AlIn5 (space group Cmmm, No. 65), neutral H in an interstitial position (H_{i}), periodic cell with 36 atoms / HSE06 / density of states within about 0.4 eV of the Fermi level 0.387 states/eV per atom